DFT results

At the r²SCAN+rVV10 level, Nb1 O4 Sr2 [I4/mmm] shows a formation energy per atom of -3.10 eV per atom.